optB88-vdW run on zinc-blende SnGe, +0.75% shear strain between [110] and [001] finished: density of states N(E) averaged over approximately EF ± 0.2 eV = 0.068 states/eV per atom, strain-induced change in total energy = 0.151 meV/atom, tangential stress = 0.223 GPa
DFT (PBE) run on AlNbCSi (space group R3m, no. 160) finished: density of states N(E) averaged over approximately EF ± 0.2 eV = 0.291 states/eV per atom, ⟨vF⟩ = 5.756 10⁵ m/s
DFT (PBE) run on zirconium vanadium tungsten selenide (Zr2VWSe8), 2D form, +1.2% biaxial strain in its plane (remark: not the ground state) finished: density of states N(E) averaged over approximately EF ± 0.2 eV = 0.589 states/eV per atom, spin polarisation near the Fermi level = 37.95 %
SCAN run on D023 ZrAl3 (space group I4/mmm), at 7.5 GPa finished: density of states N(E) averaged over approximately EF ± 0.2 eV = 0.247 states/eV per atom
DFT (PBEsol) run on ruthenium silicide (RuSi2) (space group Fm-3m, no. 225) finished: density of states N(E) averaged over approximately EF ± 0.2 eV = 0.774 states/eV per atom
rSCAN run on AuInAsCl (space group P3m1, no. 156) finished: density of states N(E) averaged over approximately EF ± 0.2 eV = 0.414 states/eV per atom, ⟨vF⟩ = 4.321 10⁵ m/s
vdW-DF-cx run on intermetallic Ta3Au (space group Pm-3n, no. 223), on the lattice of V3Au finished: density of states N(E) averaged over approximately EF ± 0.2 eV = 0.943 states/eV per atom
DFT (PBE) run on MnSb (space group P63/mmc) finished: density of states N(E) averaged over approximately EF ± 0.2 eV = 0.621 states/eV per atom, ⟨vF⟩ = 3.692 10⁵ m/s, spin polarisation near the Fermi level = -18.53 %, largest local spin magnetic moment μ_spin = 3.155 μB [lab value: ordered moment = 3.3 μB (powder, for Mn, 293 K, form factor extrapolated to H = 0, neutron diffraction)]
DFT (PBE) run on intermetallic LiPd (space group P-6m2, no. 187) finished: density of states N(E) averaged over approximately EF ± 0.2 eV = 0.315 states/eV per atom, ⟨vF⟩ = 7.440 10⁵ m/s, free-carrier plasma energy averaged over all directions = 5.973 eV, basal-plane Drude plasma energy ħω_p = 6.916 eV, c-axis Drude plasma frequency = 3.374 eV, direction-averaged resistivity scaling figure of merit (ρ0λ) = 12.37 10⁻¹⁶ Ω m²
DFT (PBEsol) run on Fe2SeTe (space group P-6m2, no. 187) finished: density of states N(E) averaged over approximately EF ± 0.2 eV = 0.976 states/eV per atom, ⟨vF⟩ = 2.717 10⁵ m/s, spin polarisation near the Fermi level = -24.07 %, largest local spin magnetic moment μ_spin = 1.682 μB
PW91 run on gallium germanide (Ga3Ge) (space group Pm-3m, no. 221) (remark: doubtful) finished: density of states N(E) averaged over approximately EF ± 0.2 eV = 0.350 states/eV per atom, ⟨vF⟩ = 11.63 10⁵ m/s
PBE+D3(BJ) run on AuBiAsF (space group P3m1, no. 156), on the lattice of AuBiPF (remark: doubtful: a control may not isolate what it is meant to, or may not be quite as described) finished: density of states N(E) averaged over approximately EF ± 0.2 eV = 0.616 states/eV per atom, ⟨vF⟩ = 4.832 10⁵ m/s